{"compound": "Ru(hfac)2(CO)2/O2 thermal ALD of Ru on Ru(0001)", "system": "doses: 10 Pa for 2 s then 100 Pa for 10 s, with 5 s purges, hfac: hexafluoroacetylacetonate", "method": "a mean-field microkinetic model on rev-vdW-DF2 (worse than guessing on published processes)", "remark": "this model missed its lab check; the model has no sink for the precursor's carbon, so any that stays limits growth; no growth of Ru, with solid RuO2 favoured; that may be false, as this functional puts deposition too far uphill", "net per-cycle Ru growth at 100 °C [atoms/nm²]": 0.00, "net per-cycle Ru growth at 200 °C [atoms/nm²]": 0.00, "net per-cycle Ru growth at 300 °C [atoms/nm²]": 0.00, "net per-cycle Ru growth at 400 °C [atoms/nm²]": 0.00}